DFT results

Q: What does PBEsol on HSE06 geometries give for a Sc–C defect pair (Sc$_{\mathrm{Hf}}$–C$_{\mathrm{O}}$) in HfZrO$_4$ (HZO) (Pc) (polar orthorhombic phase, Hf and Zr in alternate (001) planes, charge +2, spin 1/2, on the O site with 1 Hf and 2 Zr at a mean 2.11 Å, about C1 symmetry, nucleus: C with 2 O at 1.36 to 1.41 Å, 1 Zr at 2.22 Å, 1 Sc at 2.26 Å and 1 Hf at 2.66 Å, part of the defect and with the most spin)?
A: The ¹³C isotropic hyperfine parameter a$_{iso}$ is 44.5 MHz, the dipolar ¹³C hyperfine coupling constant T (A∥ = a$_{iso}$ + 2T) is 52.5 MHz and the integrated spin magnetization in the atom's Voronoi volume is 0.479 electrons.

Q: What does r2SCAN on HSE06 geometries give for substitutional Zr in diamond (carbon) (charge -1, spin 1/2, about D2d symmetry, nucleus: C with 4 C at 1.53 to 1.55 Å, 4.38 Å from the atom with the most spin, mean of 8 alike) (remark: in a test radical the isotropic part was over 25% off the all-electron value)?
A: The ¹³C isotropic hyperfine parameter a$_{iso}$ is 8.83 MHz and the dipolar ¹³C hyperfine coupling constant T (A∥ = a$_{iso}$ + 2T) is 0.30 MHz.

Task: estimate the DD-PBE0 on HSE06 geometries result for a C–B defect pair (C$_{\mathrm{Si}}$–B$_{\mathrm{Si}}$) in 4H-silicon carbide (4H polytype, charge 0, spin 1/2, on the quasi-cubic site of Si and the quasi-cubic site of Si, about C1 symmetry, nucleus: C with 4 C at 1.57 to 1.67 Å, part of the defect, 1.57 Å from the atom with the most spin).
Answer: ¹³C isotropic hyperfine parameter a$_{iso}$ -21.3 MHz, dipolar ¹³C hyperfine coupling constant T (A∥ = a$_{iso}$ + 2T) 0.71 MHz and integrated spin magnetization in the atom's Voronoi volume -0.006 electrons

Q: What does r2SCAN on HSE06 geometries give for a H–C defect pair (H$_{\mathrm{i}}$–C$_{\mathrm{O}}$) in bixbyite indium(III) oxide (Ia-3) (charge 0, spin 1/2, about C1 symmetry, nucleus: C with 1 H at 1.10 Å and 4 In at 2.16 to 2.48 Å, part of the defect and with the most spin) (remark: this charge is never the stable one; in a test radical the isotropic part was over 25% off the all-electron value)?
A: The ¹³C isotropic hyperfine parameter a$_{iso}$ is 121 MHz and the dipolar ¹³C hyperfine coupling constant T (A∥ = a$_{iso}$ + 2T) is 60.4 MHz.

Q: What does HSE give for a N–C defect pair (N$_{\mathrm{O}}$–C$_{\mathrm{O}}$) in HfO$_2$ (hafnia) (Pca2$_1$) (charge 0, spin 1/2, on the O site with 4 Hf at a mean 2.18 Å and the O site with 4 Hf at a mean 2.18 Å, about C1 symmetry, nucleus: C with 1 N at 1.45 Å and 4 Hf at 2.18 to 2.57 Å, part of the defect and with the most spin) (remark: the electron may be partly the host's own)?
A: The ¹³C isotropic hyperfine parameter a$_{iso}$ is 43.4 MHz, the dipolar ¹³C hyperfine coupling constant T (A∥ = a$_{iso}$ + 2T) is 51.4 MHz, the integrated spin magnetization in the atom's Voronoi volume is 0.547 electrons, the atomic s spin population ρ$_s$ (PAW sphere) is 0.016 electrons and the atomic p spin population ρ$_p$ (PAW sphere) is 0.277 electrons.

Q: What does HSE give for C on O's site next to Y on Al's site in alpha-Al2O3 (R-3c) (charge 0, spin 1, about C1 symmetry, nucleus: C with 3 Al at 1.93 to 2.10 Å and 1 Y at 2.35 Å, part of the defect and with the most spin)?
A: The ¹³C isotropic hyperfine parameter a$_{iso}$ is 28.6 MHz, the dipolar ¹³C hyperfine coupling constant T (A∥ = a$_{iso}$ + 2T) is -35.0 MHz, the integrated spin magnetization in the atom's Voronoi volume is 1.478 electrons, the atomic s spin population ρ$_s$ (PAW sphere) is 0.035 electrons and the atomic p spin population ρ$_p$ (PAW sphere) is 0.764 electrons.

Q: What does r2SCAN on HSE06 geometries give for C on B's site next to C on B's site in BN (F-43m) (charge -1, spin 1/2, about C1 symmetry, nucleus: C with 2 N at 1.43 to 1.44 Å and 1 C at 1.45 Å, part of the defect and with the most spin) (remark: this charge is never the stable one; in a test radical the isotropic part was over 25% off the all-electron value)?
A: The ¹³C isotropic hyperfine parameter a$_{iso}$ is 657 MHz and the dipolar ¹³C hyperfine coupling constant T (A∥ = a$_{iso}$ + 2T) is 54.7 MHz.

Q: What does r2SCAN on HSE06 geometries give for a Ti–C defect pair (Ti$_{\mathrm{Al}}$–C$_{\mathrm{N}}$) in wurtzite aluminum nitride (P6$_3$mc) (charge -1, spin 1/2, about Cs symmetry, nucleus: C with 3 Al at 1.89 to 1.92 Å and 1 Ti at 1.93 Å, part of the defect, 1.93 Å from the atom with the most spin) (remark: in a test radical the isotropic part was over 25% off the all-electron value)?
A: The ¹³C isotropic hyperfine parameter a$_{iso}$ is -13.3 MHz and the dipolar ¹³C hyperfine coupling constant T (A∥ = a$_{iso}$ + 2T) is 1.13 MHz.